crystal, method, remark, "log10 of the backward rate constant in s⁻¹ (300 °C, per site at unit coverages)"
AlHF* dissociation to AlH* + F* at the (111) surface of rhodium, harmonic transition-state theory on RPBE//rev-vdW-DF2, -, 12.0
the reaction RuH2(PF3)2* → RuH2(PF3)* + PF3* on Al-terminated RuAl(100), harmonic transition-state theory on r2SCAN+rVV10//rev-vdW-DF2, the same calculation in rev-vdW-DF2 missed its lab check on barriers; an adsorbate has partly split, 1.6